Computed values

amorphous SiO2 with a surface OH density of 4.1 nm⁻², Si atom (in C6H15O3Si; bonded to 3 O, and to O of the surface) of the adsorbed product of the step O-H* + Si(OEt)4 → O-Si(OEt)3* + EtOH, coverage = 0.69/nm2 / HSE06 ΔSCF on r2SCAN+rVV10 geometries (remark: not checked against measurements; one small patch, and a learned potential made the glass; the surface is metastable, as it has a lower form; the product may have lower forms) / core-level Si 2p3/2 binding-energy shift (relative to Si bonded to 4 O in gaseous Si(OEt)4): 0.56 eV